formula, symmetry, case, method, remark, defect formation energy [eV]
Rh₃Ta₄, "P6/mmm, no. 191", "neutral Rh vacancy (VRh), 28-atom cell, Rh-rich", PBEsol, -, 3.3
La3Pt2Si4, C2/m, "neutral La vacancy (site 1 of 2), 27-atom cell, from the pure elements", HSE06, doubtful: it includes the strain energy of another functional's geometry, 4.9
AlCuPt₂, "I4/mmm, no. 139", "neutral Cu vacancy (VCu), 32-atom cell, from the pure elements", HSE06, doubtful: it includes the strain energy of another functional's geometry, 0.9
Sr4ZnIn, P4/mmm, "neutral Sr vacancy (4-fold site), 24-atom cell, from the pure elements", r²SCAN+D3(BJ)-ATM+SOC, doubtful: it includes the strain energy of another functional's geometry, 1.6
Pb₂HgBr₄, "C2/m, no. 12", "neutral Br-on-Hg antisite defect (BrHg), 35-atom cell, from the pure elements", r²SCAN+rVV10+SOC, doubtful: it includes the strain energy of another functional's geometry, -0.1
LiHSe, "Cc, no. 9", "neutral Se interstitial (Seᵢ), 72-atom cell, from the pure elements", MACE-MPA-0 (machine-learned potential), -, 0.7
Mo₃TiS₇Se, "Pm, no. 6", "neutral S-on-Mo antisite defect (SMo) (next to 5 S and 1 Se), 24-atom cell, from the pure elements", mBEEF, doubtful: it includes the strain energy of another functional's geometry, 6.1
Al₃NP₂, "P3m1, no. 156", "neutral N vacancy (VN) (4-fold site), 36-atom cell, from the pure elements", LDA, doubtful: it includes the strain energy of another functional's geometry, 3.4
NiYB₄, "I4/mmm, no. 139", "neutral Ni vacancy (VNi), 24-atom cell, from the pure elements", r²SCAN-L, doubtful: it includes the strain energy of another functional's geometry, 2.5
Au₁₄MnGe, "Amm2, no. 38", "neutral Au vacancy (VAu) (site 4 of 7), 32-atom cell, from the pure elements", PET-OMat-S (machine-learned potential), -, 0.1
SnPb₃SSe₃, "Amm2, no. 38", "neutral S-on-Sn antisite defect (SSn), 32-atom cell, from the pure elements", LAK, doubtful: it includes the strain energy of another functional's geometry, 1.9
In₂RbCsO₂, "Cm, no. 8", "neutral H interstitial (Hᵢ), 36-atom cell, from the pure elements", PBEsol, -, 0.7